gas-phase dissociation SiH2(tBu)⁻ → SiH(tBu) + H⁻
functional: ωB97M-V//ωB97X-D3(BJ)
remark: not checked against measurements
dissociation energy (T = 0 K): 3.38 eV

reaction BCl(AsH3)⁺(g) → BCl(g) + AsH3⁺(g)
functional: ωB97M-V//ωB97X-D3(BJ)
remark: not checked against measurements
dissociation energy (T = 0 K): 2.34 eV